Simulation summary

When Ca2CuGe2 in C2/m (uniaxial strain ∥ [100]: +0.5%) is calculated with PBEsol, the V/N is 20.8 Å³ per atom.
We ran MACE-MPA-0 (machine-learned potential) on U2N2S in P-3m1 and found that its V/N is 16.3 Å³ per atom.
We ran BLYP+D3 on In3AlN4 in Cm and found that its V/N is 14.8 Å³ per atom.
We ran HSE12s on Sc4GaSeS2 in P2/m and found that its V/N is 19.1 Å³ per atom.